Computed values

HSE12s gives Li2NaRh3S6 (space group R-3) an electron effective mass of 0.55 m_0.
SCAN+rVV10 gives GaKSe2 (space group C2/c) an electron effective mass of 0.95 m_0.